Task: estimate the MACE-MPA-0 (machine-learned potential) result for HfFeIrGa (F-43m).
Answer: Voigt–Reuss–Hill shear modulus 78.33 GPa, Hill Young's modulus EH 205.7 GPa, C11 249.4 GPa, C12 150.7 GPa, C44 106.7 GPa and Poisson's ratio (Voigt–Reuss–Hill average) 0.313